formula; functional; remark; result
intergranular diffusion of S along the Σ5 (310)[001] symmetrical tilt boundary in fcc Cu; PBEsol; the same calculation in r2SCAN missed its lab check; "activation enthalpy of diffusion in the [001] direction, including any defect formation enthalpy 0.70 eV; activation enthalpy of diffusion in the [1-30] direction, including any defect formation enthalpy 1.29 eV; activation energy in the easiest direction minus the bulk value -0.91 eV; Q_gb − Q_v + E_seg (minimum over directions, E_seg < 0 for segregation) -1.84 eV"
Ni diffusion along the Σ5 (210)[001] symmetric tilt grain boundary in fcc Al; r²SCAN; this method missed its lab check; "activation enthalpy of diffusion in the [001] direction, including any defect formation enthalpy 1.21 eV; activation enthalpy of diffusion in the [1-20] direction, including any defect formation enthalpy 1.32 eV; activation energy in the easiest direction minus the bulk value -0.54 eV; Q_gb − Q_v + E_seg (minimum over directions, E_seg < 0 for segregation) -1.51 eV"
Ti diffusion in bulk bcc Mo; r²SCAN; this method missed its lab check; activation energy of diffusion, E_a, with any defect formation energy included 4.56 eV